{"formula": "the gas-phase reaction Co(MeCp)(cod) → Co(cod) + MeCp", "case": "cod: 1,5-cyclooctadiene", "xc": "CCSD(T)//PBE0-D3(BJ)", "remark": "not checked against measurements; the program warned about an electronic state", "reaction enthalpy for bond cleavage at 298 K [kJ/mol]": 484.8}
{"formula": "gas-phase reaction In(SiH3)Cl2 → In(SiH3)Cl + Cl", "xc": "CCSD(T)//PBE0-D3(BJ)", "remark": "not checked against measurements", "reaction enthalpy for bond cleavage at 298 K [kJ/mol]": 375.6}
{"formula": "gas-phase reaction Ru(C4H6)(CO)3 → Ru(C4H6)(CO)2 + CO", "case": "C4H6: butadiene", "xc": "ωB97M(2)//PBE0-D3(BJ)", "remark": "this method missed its lab check", "reaction enthalpy for bond cleavage at 298 K [kJ/mol]": 174.8}
{"formula": "gas-phase reaction Zr(nBu)(NMe2)3 → Zr(NMe2)3 + nBu", "xc": "ωB97M(2)//PBE0-D3(BJ)", "remark": "not checked against measurements", "reaction enthalpy for bond cleavage at 298 K [kJ/mol]": 294.2}